DFT results

According to r²SCAN+rVV10, Ti4MgN5 (Immm) has a net magnetization of 0.00 μB/atom.
At the r2SCAN level, WIn2O6 (P212121) shows a net magnetization of 0.00 μB/atom.
At the HSE06+D3 level, Sn2BaBr6 (P-31m) shows a net magnetization of 0.00 μB/atom.
According to r2SCAN, Cu3Ni4Si (I4/mmm) has a net magnetization of 0.00 μB/atom.
According to r²SCAN+U, Cr15Ca16SeO48 (P-1) (remark: the magnetic order is undecided) has a net magnetization of 0.10 μB/atom.
According to r²SCANh, GaY6Se5 (C2/m) has a net magnetization of 0.00 μB/atom.
According to r2SCAN, IrMn5 (Cmmm) (remark: the magnetic order is undecided) has a net magnetization of 0.50 μB/atom.
According to r2SCAN, Ir2NdGe2 (P4/nmm) (remark: 4f moments left out) has a net magnetization of 0.00 μB/atom.
According to PBEsol, Hf2Te (C2/m) has a net magnetization of 0.00 μB/atom.
According to r²SCAN+rVV10, NbCrSe5 (P21/m) (remark: the magnetic order is undecided) has a net magnetization of 0.41 μB/atom.
According to r2SCAN, AgIn8 (I4/mmm) has a net magnetization of 0.00 μB/atom.
At the r²SCAN+rVV10 level, AgCuCa3 (Pmc21) shows a net magnetization of 0.00 μB/atom.